Formula; Space group; Theory; Calculated Eg^dir (G0W0+SOC) [eV]; Calculated energy of the minimum direct gap above Eg in G₀W₀ with SO coupling [eV]
Ca3PbSe4; P2/c; G₀W₀@r2SCAN (with r2SCAN's spin-orbit coupling added); 3.45; 0.11
BaAgPoF; P4/nmm, #129; G₀W₀@r2SCAN (with r2SCAN's spin-orbit coupling added); 1.38; 0.00
Al2SbP; I-42d, #122; G₀W₀@r2SCAN (with r2SCAN's spin-orbit coupling added); 1.99; 0.00
Na2PdBr2Cl2; Cmce; G₀W₀@r2SCAN (with r2SCAN's spin-orbit coupling added); 2.11; 0.04